Computed values

Crystal  Symmetry  Case  Functional  Elastic strain energy [meV per atom]  Average in-plane normal stress (+ tensile, − compressive) [GPa]
orthorhombic InGaPAs  No. 25  ε<sub>biax</sub> = -0.75% in the (001) plane  MACE-MPA-0+D3(BJ) (machine-learned potential)  0.672  -0.599
Ta2MoVC4  C2/m  +1% biaxial strain in the (001) plane  MACE-MPA-0 (machine-learned potential)  4.286  6.430